| Formula | Space group | Theory | Remark | E_f [eV per atom] |
|---|---|---|---|---|
| YRh2GaSi | P4/nmm | AM05 | doubtful: it includes the strain energy of another functional's geometry | -1.0 |
| CdHg2SSe2 | Cmc21, No. 36 | r2SCAN+SOC | doubtful: it includes the strain energy of another functional's geometry | -0.4 |
| LaYMg6 | P4/mmm | vdW-DF-cx | doubtful: it includes the strain energy of another functional's geometry | -0.1 |
| ZnSnAsSb | Cc, No. 9 | r²SCAN | - | -0.2 |
| Ni10HgAu | C2/m | r²SCAN | doubtful | 0.1 |
| Pd8Zn3P2 | Cmmm, No. 65 | BEEF-vdW | doubtful: it includes the strain energy of another functional's geometry | -0.4 |
| VMoNi14 | Imm2, No. 44 | N12 | doubtful: it includes the strain energy of another functional's geometry | -0.1 |
| InSnBi | P3m1, No. 156 | HSE | doubtful: it includes the strain energy of another functional's geometry | 0.1 |